Computed values

r2SCAN run on interstitial H in amorphous InGaZnO4, mean over samples (remark: a learned potential made the glass; the activation energy is too high, to judge by measurements) finished: long-range migration barrier from the deepest site (charge +1) = 1.33 eV